* niobium disilicide (P6222), substitutional P (P_Nb) in the off-centre configuration: PBEsol + defect scattering theory (remark: not checked against measurements) average residual resistivity per at.% over crystal directions, dilute limit 63.5 μΩ cm per at.%
* NH2- and NH-covered beta-phase Si3N4(0001) (6.0 and 6.0 per nm², respectively), F atom (in a molecule with no bond to the surface; bonded to H; accepting an H bond from N, donating an H bond to N) of intact adsorbed HF, adsorbed at a surface density of 0.67 × 10¹⁴ per cm²: PBEsol ΔSCF on r2SCAN+rVV10 geometries (remark: its lab check passed, but had no case like this) E_B(F 1s) (adsorbate-free surface E_vac = 0, calibrated to one experimental line) 688.93 eV
* perovskite SrTiO3/BaTiO3 (110) superlattice, 2/2 periodicity in cation planes, stress-free cell of Pc symmetry: DFT-PBEsol (remark: not checked against measurements) lowest non-acoustic phonon frequency at the gamma point (40-atom cell, LO-TO splitting omitted) 81 1/cm, highest Γ-point optical phonon frequency (40-atom cell, without LO-TO splitting) 806 1/cm
* surface-bound CHNH2 on PtSi (011) in the b < a < c axis setting, Si-terminated: rev-vdW-DF2 net Bader charge of the adsorbate -0.31 e, Δφ on adsorption at 1.58 nm² per adsorbate -0.71 eV, wavenumber of the stiffest harmonic adsorbate mode 3500 1/cm
* dissociation of adsorbed SiBr2I2 into SiBr2I* and I* on Si-terminated t-MoSi2(112) (tetragonal): harmonic transition-state theory on RPBE//rev-vdW-DF2 log10 of the reverse reaction rate per site in s⁻¹ at unit coverages and 300 °C 4.5, base-10 logarithm of the reactive sticking coefficient at 300 °C -1.5
* zinc-blende GeSi (F-43m), B_Ge-H_i associate, an ordered alloy, charge 0, atom: Si with 1 H at 1.62 Å, 3 Ge at 2.39 Å and 1 B at 2.97 Å, 1.6 Å from the defect: r2SCAN ΔSCF (remark: such values missed their lab check; one k-point can split like atoms by about 0.3 eV; the frozen core may make Si's shifts 10 to 20% too large) initial-state contribution to the Si 2p core-level shift relative to the perfect crystal 0.65 eV
* InGaZnO4 (amorphous, low density, 5.53 g/cm³), O atom (bonded to 1 In and 3 Zn; 2.37 Å from the defect) at an O vacancy holding one H (charge -1; as H on metal; the missing O was bonded to 1 In, 1 Ga and 2 Zn; nearest metals Zn at 1.9 Å, Ga at 1.9 Å, In at 2.3 Å, Zn at 2.4 Å and Ga at 3.5 Å): LAK on r2SCAN geometries (remark: such values missed their lab check; a learned potential made the glass; it may ionize in a larger cell; metals trap two of the electrons, and in HSE06 such forms are almost never as stable as charge +1; the sign means little, as η is near 1) nuclear quadrupole coupling constant C_Q of ¹⁷O -0.63 MHz
* gas-phase reaction Al(CH2CHCH2)Cl2 → AlHCl2 + CH2CCH2: PBE0-D3(BJ) (remark: the same calculation in ωB97M-V missed its lab check on main-group barriers; a bond opens before this saddle, over an unknown barrier) activation enthalpy at 298 K (one step) 185.4 kJ mol⁻¹, one-step entropy of activation (298 K, 1 bar) -12 J/(mol K)
* initially bare anatase TiO2(101), after replacing 5.2 O per nm² by S, 1.16 nm² supercell: r2SCAN+rVV10 (remark: from a provisional projection) mean ICOHP of the intact Ti–O back bonds before modification, for surface Ti bonded to 1 S of the added atoms -4.08 eV, mean ICOHP of the intact Ti–O back bonds after modification, for surface Ti bonded to 1 added S -4.24 eV
* gas-phase reaction between GeH4 and GeH2 yielding the insertion product GeH3GeH3: ωB97M-V//ωB97X-D3(BJ) enthalpy change of the reaction at 298 K -180.5 kJ mol⁻¹, Gibbs free energy of the products relative to the reactants at 100 °C and 1 bar -128.2 kJ mol⁻¹, Gibbs free energy of the products relative to the reactants at 200 °C and 1 bar -114.2 kJ mol⁻¹, Gibbs free energy of the products relative to the reactants at 300 °C and 1 bar -100.5 kJ mol⁻¹, Gibbs free energy of the products relative to the reactants at 400 °C and 1 bar -86.9 kJ mol⁻¹
* methylated amorphous SiO2 (a model of SiOCH), with 2.8 Si-CH3 and 1.4 OH per nm², reaction OH* + PhPO3H2 → C6H6O3P* + H2O (PhPO3H2 = phenylphosphonic acid), 1.45 nm² cell, gas at 10 Pa: transition-state theory on rev-vdW-DF2//r2SCAN+rVV10 (remark: this method missed its lab check on sticking probabilities; one patch of a glass that a learned potential made; the slab may have a lower form) lg(r_net / s⁻¹) per site, competing pathways excluded, T = 150 °C -8.7, lg(r_net / s⁻¹) per site, competing pathways excluded, T = 250 °C -7.3, lg(r_net / s⁻¹) per site, competing pathways excluded, T = 350 °C -6.5, lg(r_net / s⁻¹) per site, competing pathways excluded, T = 450 °C -5.8
* O vacancy near the interface of monoclinic HfO2(001) on amorphous SiO2, 3.4 Å from interface 1 in a-SiO2, coordinated by 2 Si: hybrid DFT (HSE06) (remark: one site in one model; a metastable level; this method missed its lab check; includes rebonding) VBM-referenced vertical level of monoclinic HfO2, charge +1 to 0 5.70 eV, energy gained by relaxing the defect in charge state 0 from the geometry of charge state +1 3.73 eV, ΔQ between the relaxed geometries of charge states +1 and 0 20.5 amu^½ Å
* Co (Fm-3m), free-standing 0.52 nm thick (100) film, 3 atomic layers, 300 K, current along [001]: DFT-PBEsol (remark: not checked against measurements) Sharvin conductance per unit width with E_F shifted by -0.2 eV 11.0 G₀/nm, Sharvin conductance per unit width with E_F shifted by -0.1 eV 11.7 G₀/nm, Sharvin conductance per unit width with E_F shifted by +0.1 eV 13.2 G₀/nm, Sharvin conductance per unit width with E_F shifted by +0.2 eV 13.4 G₀/nm
* zinc-blende ZnTe, Cd_Zn defect, zero net charge: r2SCAN + T-matrix (remark: not checked against measurements; a lower structure may have been missed; this charge state may not be the stable one) phonon-scattering resonance frequency f_res 1.3 THz
* neutral B atom interacting with a neutral Pt atom in vacuum, unrestricted formalism, lowest electronic state obtained: scalar-relativistic Hartree-Fock (remark: unlike r2SCAN's) number of excess majority-spin electrons at a distance of 0.3 Å 3
* Mo(CH2CHCH) adsorbed on Mo(110): r2SCAN+rVV10//rev-vdW-DF2 (remark: the same calculation in rev-vdW-DF2 missed its lab check) formation energy E_f with respect to solid molybdenum and gaseous CH4 and H2 3.06 eV